r2SCAN-D4//ωB97X-D3(BJ) predicts that electron-impact dissociative attachment of GaCl2Br gas forming GaClBr and Cl⁻ (remark: not checked against measurements) has a 0 K thermochemical limit for the reaction of 0.46 eV.

LAK on r2SCAN geometries predicts that a Zn atom (bonded to 4 O; 3.25 Å from the defect) at interstitial H (charge -1; as a hydroxyl; nearest metals Ga at 2.3 Å, Zn at 2.6 Å, Ga at 2.7 Å, Zn at 2.9 Å and Zn at 3.3 Å) in a-InGaZnO (In:Ga:Zn = 1:3:2) (remark: such values missed their lab check; a learned potential made the glass; metals trap two of the electrons, and in HSE06 such forms are almost never as stable as charge +1) has a zinc-67 quadrupolar coupling C_Q of 41.1 MHz.

HSE06 on r2SCAN geometries gives a Zn atom (bonded to 4 O at 1.87 to 2.10 Å) in low-density amorphous InGaZnO4 (4.75 g/cm³) (defect-free, quenched sample 3) (remark: such values missed their lab check; a learned potential made the glass) a zinc-67 quadrupolar coupling C_Q of -33.6 MHz.

PBE0-D3(BJ)//ωB97X-D3(BJ) gives dissociative ionization of gas-phase CHF2CN by electron impact to give CHFCN⁺ + F + 2e⁻ (parent molecule: difluoroacetonitrile) a 0 K thermochemical limit for the reaction of 14.31 eV.

a collision-limit estimate on ωB97M(2)//PBE0-D3(BJ) predicts that the gas-phase reaction Mg(dmae)2 → Mg(dmae) + dmae (dmae: 2-dimethylaminoethoxo) (remark: not checked against measurements) has a log₁₀ of the upper-bound high-pressure-limit rate coefficient in s⁻¹ at 200 °C of -31.9, a log₁₀ of the upper-bound high-pressure-limit rate coefficient in s⁻¹ at 300 °C of -22.6 and a log₁₀ of the upper-bound high-pressure-limit rate coefficient in s⁻¹ at 400 °C of -16.0.

HSE06 on r2SCAN geometries predicts that an O atom (bonded to 4 In; 3.28 Å from the defect) at an O vacancy (charge +2; the missing O was bonded to 3 In and 1 Zn; nearest metals In at 2.1 Å, Zn at 2.5 Å, In at 2.6 Å, In at 2.6 Å and In at 3.5 Å) in In-Zn-O in the amorphous phase (In:Zn at. ratio 1:1) (remark: such values missed their lab check; a learned potential made the glass; includes a lasting rearrangement of the glass) has a ¹⁷O quadrupolar coupling constant C_Q of -2.58 MHz.

scalar-relativistic MP2 gives an isolated pair of neutral As and Sr atoms (lowest electronic state found, classical scattering by the repulsive part of the potential, by centre-of-mass energy) (remark: not checked against measurements) a cross section for momentum transfer at an energy of 100 eV of 4.59 Å², a cross section for momentum transfer at an energy of 300 eV of 2.76 Å², a cross section for momentum transfer at an energy of 1000 eV of 1.46 Å² and a cross section for momentum transfer at an energy of 3000 eV of 0.772 Å².

transition-state theory on rev-vdW-DF2//r2SCAN+rVV10 predicts that the reaction Hf(NMe2)4 → C8H23HfN4* + H* (by C-H scission; Hf(NMe2)4 = tetrakis(dimethylamido)hafnium) at a full inhibitor layer of aniline (bound by aniline → C6H6N* + ½ H2; 4.3 per nm²), less one molecule per cell, on NiAl (110), bare (0.92 nm² cell, gas at 10 Pa) (remark: not checked against measurements; a product has no bond to the surface, and might desorb; with estimated vibrations) has a log10(k_−1/s⁻¹) for the reverse step at 250 °C of 7.0.

HSE06 on r2SCAN geometries gives a Zn atom (bonded to 5 O at 1.92 to 2.21 Å) in amorphous In-Ga-Zn oxide (In:Ga:Zn = 3:1:1) (defect-free, quenched sample 4) (remark: such values missed their lab check; a learned potential made the glass) a zinc-67 quadrupolar coupling C_Q of -26.8 MHz.

HSE06 on r2SCAN geometries predicts that an O atom (bonded to 2 In and 1 Ga; to 2 In, 1 Ga and 1 Zn without the defect; 2.34 Å from the defect) at an O vacancy holding one H (charge -1; as H on metal; the missing O was bonded to 2 In, 1 Ga and 1 Zn; nearest metals Zn at 1.9 Å, In at 2.0 Å, In at 2.5 Å, Ga at 2.6 Å and Zn at 3.2 Å) in amorphous In-Ga-Zn oxide (In:Ga:Zn = 2:1:2) (remark: such values missed their lab check; a learned potential made the glass; metals trap two of the electrons, and in HSE06 such forms are almost never as stable as charge +1) has a ¹⁷O quadrupolar coupling constant C_Q of 4.68 MHz.

PBE0-D3(BJ)/SMD//B3LYP-D4 predicts that the Si–N bond-breaking reaction of Si(NH2)2(OH)-NHSiH3 (a cluster representing silicon nitride) with HF and HCl in water (3 further explicit waters, etchant at 1 mol/L, its parts already together, associative path) (remark: this method missed its lab check; in ωB97M-V/SMD it lies below a neighboring minimum, so is no barrier from that side) has a relative Gibbs energy of the third transition state (hydrogen transfer, 25 °C, separated reactants = 0) of -73.4 kJ mol⁻¹.

ωB97X-D3(BJ) predicts that gaseous Y(OMe)2⁻ (singlet, anion of: dimethoxoyttrium) has a zero-point vibrational energy of 2.198 eV.

DFT (PBEsol) gives a coherent rutile TiO2/SiO2 multilayer with periodic (101) stacking (1 and 1 cation planes in turn, stress-free, space group P21, the ideal rutile cell's axes) (remark: not checked against measurements; undoped rutile TiO2 comes out much too soft) a mean polar displacement Δ_Ti along a of 0.000 Å, an avg. Ti polar shift ∥ b of 0.122 Å and a mean polar displacement Δ_Ti along c of 0.000 Å.

r2SCAN+rVV10 predicts that the reaction HF(g) → F(surface) + 1/2 H2(g) on initially clean RuAl(110) after adsorption of 12.0 F atoms per nm² (1.00 nm² cell) (remark: this method missed its lab check; a rebuilt layer, which a real surface needn't reach; r2SCAN+rVV10's magnetism here may be an artefact) has a mean reaction energy between zero coverage and this coverage of -1.50 eV.

DFT (r2SCAN) predicts that a Ga atom (bonded to 4 O; 3.24 Å from the defect) at interstitial H (charge -1; as a hydroxyl; nearest metals In at 2.4 Å, Ga at 2.5 Å, In at 2.5 Å, In at 2.7 Å and Ga at 3.0 Å) in In-Ga-O in the amorphous phase (In:Ga at. ratio 1:1) (remark: such values missed their lab check; a learned potential made the glass; metals trap two of the electrons, and in HSE06 such forms are almost never as stable as charge +1; includes a lasting rearrangement of the glass) has a NQCC C_Q for Ga-71 of -6.9 MHz and an asymmetry ηQ of the quadrupole coupling tensor of 0.61.

r2SCAN+rVV10 gives the bare Ru(0001) surface with adsorbed ethanethiol (coverage 0.99 per nm², intact) (remark: at best metastable, as a reacted form is lower in r2SCAN+rVV10) a shortest bond from adsorbate S to surface Ru of 2.30 Å, a largest S-H bond length change upon adsorption of 0.020 Å and a largest S-C bond length change upon adsorption of 0.016 Å.

LAK + defect scattering theory predicts that substitutional N (N_Si) in the off-centre configuration in PdSi (Pnma, orthorhombic) (remark: not checked against measurements) has an average residual resistivity per at.% over crystal directions, dilute limit of 35.6 μΩ cm per at.%.

ωB97M-V//ωB97X-D3(BJ) gives gaseous ZnEt(SiMe3) (name: ethyl(trimethylsilyl)zinc) (remark: the ion is at best metastable) a weight of Zn-centered 4s orbitals in the relaxed anion's excess-electron orbital of 25 %, a weight of Si-centered 3p orbitals in the relaxed anion's excess-electron orbital of 11 %, a weight of C-centered 2p orbitals in the relaxed anion's excess-electron orbital of 7 %, a weight of Si-centered 3s orbitals in the relaxed anion's excess-electron orbital of 5 %, a weight of C-centered 2s orbitals in the relaxed anion's excess-electron orbital of 4 % and an added-electron orbital character not attributable to occupied free-atom shells (geometry-optimized anion) of 46 %.

DFT (LDA) gives ZrO2 with the monoclinic P21/c structure, Bi acceptors on 6.25% of the cation sublattice, O-site vacancies (1.56%) providing charge compensation (stress-free, one quasi-random Zr30Bi2O63 cell) (remark: not checked against measurements) a shortest lattice parameter of the pseudocubic cell of 5.097 Å, an intermediate-length cell edge in the pseudocubic setting of 5.217 Å and a largest pseudocubic lattice parameter of 5.249 Å.

DD-PBE0 on HSE06 geometries gives a H interstitial defect next to an O monovacancy in sinoite (Si2N2O) (charge -2, spin 1/2, about C1 symmetry, nucleus: Si with 1 O at 1.64 Å and 3 N at 1.70 to 1.74 Å, 4.66 Å from the atom with the most spin) a net unpaired spin inside the atomic Voronoi polyhedron of 0.013 electrons.

r2SCAN ΔSCF predicts that an In atom (with a share of the trapped electrons; neighbours O at 2.14, 2.16 and 2.22 Å; nearest metal In at 2.72 Å; 3.39 Å from the defect) at interstitial H (charge -1; as a hydroxyl; nearest metals Zn at 2.5 Å, Zn at 2.6 Å, Ga at 2.7 Å, In at 2.8 Å and Ga at 3.0 Å) in a-InGaZnO (In:Ga:Zn = 2:1:1) (remark: not checked against measurements; a learned potential made the glass; the structure isn't a minimum in HSE06; metals trap two of the electrons, and in HSE06 such forms are almost never as stable as charge +1; includes a lasting rearrangement of the glass; without the cell's charged background, about 0.2 eV higher per unit of positive charge) has an indium 3d core-level binding energy minus its mean value in the film without defects of 0.04 eV.

PBE0-D3(BJ) predicts that the gas-phase reaction YF → Y + F has an Y-F bond length to the leaving ligand in the reactant of 1.920 Å, a total Wiberg-Mayer bond order to the dissociating ligand of 0.95, a reciprocal of the compliance constant of the bond that breaks of 369 N/m, a Q_Bader(L), L = leaving ligand, reactant geometry of -0.77 e and an unrelaxed electronic dissociation energy of 658 kJ mol⁻¹.

rev-vdW-DF2 gives the reaction SiIOH* → SiOH* + I* on Si-terminated Mo3Si(110) (remark: this method missed its lab check) an Ea from the adsorbed reactant of 0.14 eV.

r2SCAN with HSE06 band edges predicts that a Cd dopant on an In site in Al7InN8 (Cm, monoclinic) (an ordered alloy, with the pure elements as reservoirs) (remark: not checked against measurements) has a formation energy for EF in the middle of the band gap of 1.76 eV and a thermodynamically stable charge state at EF = E_VBM + Eg/2 of -1 e.

hybrid DFT (HSE06) predicts that Mn on Ga's site in zinc-blende GaAs (F-43m) (in its lowest form at each charge) has a ΔE^f (q = 0, hydrostatic, ΔV/V0 = -1.5%) of 28 meV, a ΔE^f (q = 0, hydrostatic, ΔV/V0 = +1.5%) of -29 meV, a formation energy shift for q = 0 under -2% in-plane biaxial strain on (001), energetically preferred orientation of -42 meV, a formation energy shift for q = 0 under +2% in-plane biaxial strain on (001), energetically preferred orientation of -147 meV, a ΔE_form (-1% strain, uniaxial stress ∥ [110], q = 0, most stable orientation) of -42 meV and a ΔE_form (+1% strain, uniaxial stress ∥ [110], q = 0, most stable orientation) of -34 meV.

r2SCAN+rVV10 predicts that NEt3 adsorbed on β-Si3N4(0001) with 6.0 NH2 and 6.0 NH per nm² (coverage 0.67 per nm², intact) has a d_min(C_ads···H_surf), nonbonded of 2.73 Å.

r2SCAN+rVV10//rev-vdW-DF2 predicts that CH3NC(CH3)NCH2* + O* -> CH3NC(CH3)NCH* + OH* on Ir (111) (remark: not checked against measurements) has a reaction energy with each species adsorbed separately of 0.34 eV.

r2SCAN on r2SCAN+rVV10 geometries gives a surface O atom (bonded to H and 2 Al; donating an H bond to O; 1.3 Å below the surface's top heavy atom) of non-crystalline Al2O3 carrying 7.2 OH per nm² of surface (remark: one small patch, and a learned potential made the glass; the surface is metastable, as it has a lower form) a ground-state Bader charge of O of -1.51 e and an O Bader charge (core-hole state, incl. hole charge) of -0.91 e.

r2SCAN on r2SCAN+rVV10 geometries predicts that a freestanding (001)-oriented Hf0.5Zr0.5O2 thin film 8 cation layers thick, cut from the ferroelectric orthorhombic Pca2_1 phase (polar axis c, Hf and Zr in alternate planes, with 1 × (OH⁻ added on the positive face and H⁺ added on the negative face) per 26 Å² cell) (remark: not checked against measurements) has a γ_surf (mean of both faces, relative to the crystal and free H2O at 0 K) of 1.28 J/m², an E_rel w.r.t. monoclinic P21/c bulk and H2O(g) at 0 K of 320.1 meV per cation and an E_rel of the parent crystal (reference: bulk monoclinic P21/c) of 55.3 meV per cation.

ωB97M-V//ωB97X-D3(BJ) gives gaseous TeOF⁻ (singlet, anion of: fluorooxotellurium) an Eel(S = 1) − Eel(S = 0) of 0.49 eV.

ωB97M-V//ωB97X-D3(BJ) gives the gas-phase reaction Si(CH3)3(N(CH3)2) + SiF(OSiH3)3 → SiF(CH3)3 + Si(OSiH3)3(N(CH3)2) (second reactant: a molecular model of a fluoride; surface modeled: silica) (remark: not checked against measurements) a H(TS) − H(separated reactants) at 298 K on the singlet (S = 0) surface of 64.8 kJ mol⁻¹.

rev-vdW-DF2//r2SCAN+rVV10 predicts that SF6 adsorbed on F-terminated Si(100)-(2×1) with one F per dimer atom (coverage 0.85 per nm², intact) (remark: not checked against measurements; at best metastable, as a reacted form is lower in r2SCAN+rVV10) has an adsorption energy (negative if bound) of -0.20 eV.